A neutral niobium-on-molybdenum antisite defect in monoclinic Mo₈NbSi₆V (No. 5) (supercell size: 32 atoms, reference: pure elements) was studied in DFT (r2SCAN), where its formation energy equals -0.49 eV.
A neutral germanium vacancy defect (site 3 of 8) in monoclinic ordered Sn₀.₂Ge₀.₈ (No. 8) (30-atom simulation cell, Ge-rich chemical potentials) was studied in hybrid DFT (HSE06) (remark: doubtful: it includes the strain energy of another functional's geometry), where its formation energy equals 2.38 eV.
A neutral copper vacancy defect (next to 3 Ag and 9 Cu) in trigonal Ag₃Al₃Cu₂ (No. 156) (supercell size: 32 atoms, reference: pure elements) was studied in DFT (LDA) (remark: doubtful: it includes the strain energy of another functional's geometry), where its formation energy equals 1.24 eV.
A neutral manganese-on-palladium antisite defect (site 2 of 5) in tetragonal HfMnPd₁₄ (No. 123) (supercell size: 32 atoms, reference: pure elements) was studied in DFT (r2SCAN) (remark: doubtful: it includes the strain energy of another functional's geometry), where its formation energy equals -1.21 eV.
A neutral Sn vacancy in La3PdSn3Ge2 (P31m) (27-atom cell, from the pure elements) was studied in optB88-vdW (remark: doubtful: it includes the strain energy of another functional's geometry), where its formation energy equals 0.64 eV.
A neutral O interstitial in In5P3AsSb (Cm) (30-atom cell, from the pure elements) was studied in MACE-MPA-0 (machine-learned potential), where its formation energy equals -1.72 eV.
Within PET-OMat-S (machine-learned potential), a neutral Hf vacancy in Ti2Hf2MoC5 (R-3m) (40-atom cell, from the pure elements) is found to have a formation energy of 6.92 eV.
A neutral hafnium vacancy defect (14-fold site) in trigonal Hf₆Sb₂V (No. 157) (supercell size: 27 atoms, reference: pure elements) was studied in optB88-vdW (remark: doubtful: it includes the strain energy of another functional's geometry), where its formation energy equals 0.94 eV.
Within DFT (PBEsol), a neutral Y vacancy (3-fold site) in Y5Ni2As (Fmmm) (32-atom cell, from the pure elements) is found to have a formation energy of 1.70 eV.
A neutral helium interstitial in hexagonal Mg₄Zn₃ (No. 191) (42-atom simulation cell, Zn-rich chemical potentials) was studied in PET-OMAD-S (machine-learned potential), where its formation energy equals 2.04 eV.
A neutral H interstitial in TiTaRuAl5 (P4/mmm) (32-atom cell, from the pure elements) was studied in DFT (r2SCAN), where its formation energy equals 0.24 eV.
Within DFT (r2SCAN), a neutral arsenic vacancy defect (site 2 of 2) in orthorhombic ordered Ga₀.₅Al₀.₅P₀.₂₅As₀.₇₅ (No. 25) (supercell size: 32 atoms, reference: pure elements) is found to have a formation energy of 4.24 eV.